the gas-phase ion-pair formation e⁻ + AlCl(PH3) → AlCl⁻ + PH3⁺ + e⁻ was studied in PBE0-D3(BJ)//ωB97X-D3(BJ) (remark: not checked against measurements), where its thermochemical threshold at 0 K equals 9.62 eV.
Within HSE, Mo_i in tetragonal HfO2 (remark: this charge state isn't settled) is found to have a nearest-neighbour Mo–O distance, charge state +6 of 1.83 angstrom, a nearest-neighbour Mo–O distance, charge state +5 of 1.98 angstrom, a nearest-neighbour Mo–O distance, charge state +3 of 2.09 angstrom, a nearest-neighbour Mo–O distance, charge state +2 of 2.12 angstrom, a nearest-neighbour Mo–O distance, charge state +1 of 2.12 angstrom and a nearest-neighbour Mo–O distance, charge state 0 of 2.09 angstrom.